Calculated properties

| Crystal | Space group | Case | Method | Remark | Result |
|---|---|---|---|---|---|
| In2O3 (amorphous) | - | In atom (bonded to 5 O at 2.08 to 2.27 Å), defect-free, quenched sample 4 | r²SCAN with semicore states | such values missed their lab check, which had only other elements; a learned potential made the glass | indium-115 quadrupolar coupling C_Q -205 MHz |
| a-In–Ga–Zn–O with cation ratio In:Ga:Zn = 3:2:1 | - | O atom (bonded to 2 In, 1 Ga and 1 Zn; 2.72 Å from the defect) at an O vacancy holding one H (charge +1; as H on metal; the missing O was bonded to 3 In and 1 Ga; nearest metals Ga at 2.1 Å, In at 2.2 Å, In at 2.3 Å, In at 2.6 Å and Zn at 3.6 Å) | HSE06 on r²SCAN geometries | such values missed their lab check; a learned potential made the glass | C_Q(¹⁷O) -3.28 MHz |
| bare TiN(100) | - | reaction [CH3O]* + Ru(PhEt)(Et-chd) → [CH3O]Ru(PhEt)* + Et-chd (Ru(PhEt)(Et-chd) = (1-ethyl-1,4-cyclohexadiene)(ethylbenzene)ruthenium) at a full inhibitor layer of trimethoxy(propyl)silane (bound by Si(nPr)(OMe)3 → SiC5H13O2* + CH3O*; 1.7 per nm²), 1.78 nm² cell, gas at 10 Pa | transition-state theory on r²SCAN+rVV10 | not checked against measurements; a spectator ligand has slipped on or left its metal; from a constrained structure, not a true saddle; with estimated vibrations | common logarithm of the rate coefficient for the reverse process (per second) at 250 °C -4.1; log10 γ (γ = reaction probability per collision) at 250 °C -22.4 |
| two-atom system of uncharged F and Se in free space | - | lowest electronic state found, head-on collision, by centre-of-mass energy | scalar-relativistic Hartree-Fock | not checked against measurements | minimum interatomic separation R_min in a collision at 1000 eV 0.4251 Å; minimum interatomic separation R_min in a collision at 3000 eV 0.2775 Å |
| Ni in place of one Co atom 0.9 Å below the Co/Si-terminated CoSi(100) surface | - | - | rev-vdW-DF2 | this method missed its lab check on pure metals | segregation energy ΔE_seg referenced to a like site 4.3 Å beneath the surface (negative values favour this site) -0.08 eV |
| hydrogen-passivated silicon (001) 2×1 surface having SB steps with rebonded edge atoms | - | reaction SnCl4(g) + H* → SnCl3* + HCl(g) (exchange with a surface group; the two bonds swap partners) at a surface Si atom that is rebonded to a step, 4.73 nm² cell | HSE06-D3(BJ)//r²SCAN+rVV10 | not checked against measurements | E_ads of the unreacted molecule (negative = bound) -0.61 eV; E(separated products) − E(separated reactants) -0.65 eV |
| a-InAlZnO_x (In:Al:Zn = 3:1:2) | - | - | r2SCAN meta-GGA | a learned potential made the glass; not checked against measurements | mean Bader charge on In 1.94 e; mean Bader charge on Al 2.57 e; mean Bader charge on Zn 1.30 e; mean Bader charge on O -1.37 e |
| α-aluminum oxide | R-3c | oxygen vacancy (V_{O}), net spin 1 μB at charge -1 and 0 μB at charge -2 | r2SCAN meta-GGA | one charge is never the lowest (negative U); one charge would lose its carrier to a band; from an extrapolated curve; such barriers missed their lab check, and real ones can be far lower | nonradiative electron capture barrier in the Marcus approximation, charge state -1 before capture 0.35 eV |
| W (tungsten) | Im-3m | randomly distributed substitutional Si on W sites, 12.0 per 100 lattice sites | DFT (PBEsol) | - | typical spacing from one silicon atom to the closest other silicon atom 3.03 Å; typical nearest-neighbor distance from Si to W 2.66 Å; typical spacing from one tungsten atom to the closest other tungsten atom 2.68 Å |
| clean Mo(110) surface | - | etch step SF6(g) → 4 F (each on 3 Mo) + SF2 (on 2 Mo) (SF6 breaking its S-F bond), 1.12 nm² cell | r²SCAN+rVV10 | not checked against measurements | adsorption energy E_ads prior to reaction, with negative values for exothermic adsorption -0.27 eV; E(product) − E(separated reactants) -9.57 eV |
| monoclinic gallium(III) oxide | - | strontium atom occupying a gallium lattice site (Sr_{Ga}), charge -1, on the Ga site with 6 O at 1.94 to 2.07 Å, atom: Ga with 4 O at 1.78 to 1.86 Å, 3.4 Å from the defect | r2SCAN meta-GGA | - | ground-state Bader charge of Ga 1.91 e; Ga Bader charge variation ΔQ with respect to the perfect lattice 0.00 e |
| B-doped 3C-SiC (F-43m) with 3.12% of the Si sites substituted (1.5×10²¹ cm⁻³) | - | periodic array of neutral dopants, at the undoped r2SCAN lattice, no spin-orbit coupling | r2SCAN meta-GGA | the same calculation in HSE06 missed its lab check | hole optical effective mass 0.711 m_0; unscreened plasma frequency 1.71 eV |
| gaseous TaCl4(OEt) | - | - | PBE0-D3(BJ) | - | shortest Ta-Cl distance, centre to ligand 2.289 Å; maximum Ta-Cl distance between the central atom and its ligands 2.345 Å; Ta-O bond distance, center to ligand 1.816 Å; intrinsic atomic orbital partial charge on the central tantalum 1.44 e; net atomic charge of the central tantalum atom by Bader partitioning 2.71 e |
| second transition state in the aqueous cleavage of the Si-O bond of Si(OH)3-OGa(OH)2(H2O) (a cluster model of a silicate of Ga) by water (helped by H3PO4) | - | 3 further explicit waters, etchant at 1 mol/L, associative path; at this point: 2 H transfers | ωB97M-V/SMD//B3LYP-D4 | - | Si(central)–O(leaving) Wiberg index 0.65; charge of the central Si in Knizia's intrinsic atomic orbital scheme 1.89 e; IAO charge on the leaving O -0.91 e |
| freestanding HfO2 membrane with (112) faces and 8 cation layers, derived from the tetragonal P42/nmc polymorph | - | indexed on a 3.6 × 3.6 × 5.2 Å cell, with 2 × (O replaced by 2 F) on each face per 36 Å² cell | one-shot HSE06 on r²SCAN+rVV10 orbitals and geometries | this method missed its lab check; it may have no barrier to the lower form; only metastable; the k-mesh can miss a band edge | IP (bulk VBM, higher-vacuum-level side) 10.27 eV; ionisation potential from the bulk valence band maximum at the lower-vacuum-level face 10.24 eV |
| rocksalt AlN co-doped with 4.17% Ca on the cation sublattice and 4.17% O on the anion sublattice | - | stress-free, one quasi-random Al46Ca2N46O2 cell | HSE06 on r²SCAN+rVV10 geometries | not checked against measurements | valence-band-edge shift from the wurtzite phase, referenced to the anions 0.64 eV; LUMO level relative to the wurtzite phase's LUMO, aligned at the anions 1.21 eV |
| adsorption system SiH3OC(CH3)(CHC(CH3)(O)) on rhodium (111) | - | - | r²SCAN+rVV10//rev-vdW-DF2 | the same calculation in rev-vdW-DF2 missed its lab check on binding energies; a lower, chelated state may have been missed; some starts fell apart, so it may be short-lived; the slab's lower magnetic state isn't used | harmonic free energy of adsorption at 10 Pa and 200 °C -0.92 eV; harmonic free energy of adsorption at 10 Pa and 300 °C -0.62 eV; harmonic free energy of adsorption at 10 Pa and 400 °C -0.33 eV |
| a-InGaZnO4 (low density, 5.53 g/cc) | - | Ga atom (bonded to 4 O; 2.42 Å from the defect) at interstitial H (charge +1; as a hydroxyl; nearest metals Zn at 2.3 Å, Ga at 2.4 Å, Zn at 2.8 Å, Zn at 2.9 Å and Zn at 3.1 Å) | LAK on r²SCAN geometries | such values missed their lab check; a learned potential made the glass | ⁷¹Ga quadrupole coupling constant (C_Q) 23.3 MHz |
| bimolecular gas-phase exchange TiBr4 + Si2H6 → TiHBr3 + SiH3SiH2Br | - | - | ωB97X-D3(BJ) | - | r(Ti–Br) of the reacting bond in the first reactant 2.30 Å; Mayer bond order of the reacting Ti-Br bond in the first reactant 1.24; Hirshfeld atomic charge on titanium in reactant 1 0.30 e; second reactant's reacting Si–H bond length 1.49 Å; Si-H Mayer BO (reacting bond, reactant 2) 0.95; reaction-site Si charge in the second reactant from Hirshfeld population analysis 0.2 e |
| the gas-phase dissociative electron attachment e⁻ + SiF4(thf) → SiF3(thf) + F⁻ | - | thf: tetrahydrofuran | B2GP-PLYP-D3(BJ)//ωB97X-D3(BJ) | not checked against measurements | thermodynamic threshold (T = 0 K) 3.46 eV |
| 16-formula-unit anatase TiO2 cell containing 2 Nd_Ti and 1 oxygen vacancy (V_O) | - | lowest arrangement found, stress-free, space group P1, the ideal anatase cell's axes a ≤ b, single domain at 0 K and fixed strain | r²SCAN+rVV10 with PBEsol's Born charges and ε∞ | this method missed its lab check; functionals disagree over twofold along one direction; the cell is polar, so this may be a frozen ferroelectric's response | orientationally averaged static dielectric constant 35.0; static relative permittivity along the a axis 33.4; static dielectric constant along b 48.9; static permittivity parallel to the c axis 22.8 |
| two-atom system of uncharged Ne and Ta in free space | - | lowest electronic state found, the interaction energy over the bare nuclei's repulsion | scalar-relativistic r²SCAN | not checked against measurements | φ(r = 0.6 Å) 0.0330; φ(r = 0.7 Å) 0.0217 |
| dissociation step CH2NH(a) → CH2(a) + NH(a) on the Si-terminated C49-TiSi2(021) slab (bulk cell with a < c < b) | - | - | rev-vdW-DF2 | this method missed its lab check; the surface itself rearranges | ETS − EIS, with the adsorbed reactant as initial state 0.76 eV |
| the gas-phase reaction cyclo[C(CH3)CH2CH2CH2CH] → cyclo[C(CH3)CHCH2CHCH] + H2 | - | - | optB88-vdW//PBE0-D3(BJ) | not checked against measurements | reaction enthalpy ΔrH at T = 298 K 85.6 kJ mol⁻¹ |
| polar orthorhombic (Pca21) HfO2 with La on 12.5% of the cation sites, Ti on 6.25% of the cation sites and compensating vacancies on 3.12% of the O sites | - | stress-free, one quasi-random Hf26La4Ti2O62 cell | r²SCAN+rVV10 | the polar phase is strongly distorted | effective coordination number of O 3.1; mean bond length around O 2.120 Å |
| H2S adsorbed on a bare NiSi(010) slab, Pnma convention with the shortest lattice constant along b | - | coverage 0.89 per nm², intact | RPBE | not checked against measurements; the thin slab distorts; the surface is metastable, as it has a lower form; at best metastable, as a reacted form is lower in r2SCAN+rVV10; a bond of the surface opens | adsorption energy, negative when adsorption is favourable -0.41 eV |
| two-atom system of uncharged Cd and Bi in free space | - | lowest electronic state found, relative to the separate atoms | scalar-relativistic LDA | not checked against measurements | V(r = 0.4 Å) 8695.5 eV; V(r = 0.45 Å) 6094.2 eV; V(r = 0.5 Å) 4422.0 eV; V(r = 0.6 Å) 2494.3 eV; V(r = 0.7 Å) 1447.8 eV; V(r = 0.8 Å) 865.9 eV |
| two-atom system of uncharged Si and I in free space | - | lowest electronic state found, classical scattering by the repulsive part of the potential, by centre-of-mass energy | scalar-relativistic LDA | not checked against measurements | cross section for momentum transfer at an energy of 100 eV 4.32 Å²; cross section for momentum transfer at an energy of 300 eV 2.50 Å²; cross section for momentum transfer at an energy of 1000 eV 1.27 Å²; cross section for momentum transfer at an energy of 3000 eV 0.600 Å² |
| β-Si3N4 | P63/m | vacancy of N, on the N site with 3 Si neighbours at a mean 1.74 Å, net spin 1 μB at charge 0 and 0 μB at charge -1, in a metastable form at charge 0 | HSE06 hybrid DFT | - | E(0/−) - E_VBM 2.96 eV; E_CBM - E(0/−) 2.81 eV |
| P solute atom in the Σ7 (321)/[-111] symmetric tilt GB in face-centred cubic Ir | - | one solute atom per 0.83 nm² | r2SCAN meta-GGA | not checked against measurements | surface segregation energy from a substitutional site in bulk Ir, solute at its most stable site on either fracture surface (negative if bound) -3.84 eV |
| clean c-TaN(100) with a distorted structure | - | I atom (bonded to Ta of the surface) of reacted SiH2I2 (split into H2ISi (on Ta) and I (on Ta)), coverage 0.65 per nm² | PBEsol ΔSCF on r²SCAN+rVV10 geometries | its lab check passed, but had no case like this; the thin slab distorts; the surface is metastable, as it has a lower form; the slab is probably too thin, so it may be 0.4 eV off; other products may be lower | EB(I 3d5/2) (EF = 0, calibrated to one experimental line) 619.51 eV |
| Si(GeH3)(OH)2-GeH3 + OH⁻ + N(CH3)4⁺ reaction (aqueous, Si-Ge cleavage, SiGe cluster model) | - | 3 further explicit waters, etchant at 1 mol/L, its parts already together, associative path | LC-ωPBE-D3(BJ)/SMD//B3LYP-D4 | this method missed its lab check | complexation free energy at 25 °C (reactant complex minus separated reactants) -17.1 kJ mol⁻¹; first transition-state free energy referenced to the reactants at infinite separation (silicon–oxygen bond formation, 25 °C) 37.4 kJ mol⁻¹; G(first intermediate, adduct) − G(separated reactants) at 25 °C -0.2 kJ mol⁻¹; Gibbs energy at 25 °C of the second transition state, where the silicon–germanium bond breaks, referenced to infinitely separated reactants 9.8 kJ mol⁻¹; G(INT2) − G(separated reactants) at 25 °C (bond broken, new group on the center) -30.3 kJ mol⁻¹; Gibbs energy ΔG of transition state 3 (hydrogen transfer step) with respect to infinitely separated reactants at 25 °C -24.3 kJ mol⁻¹ |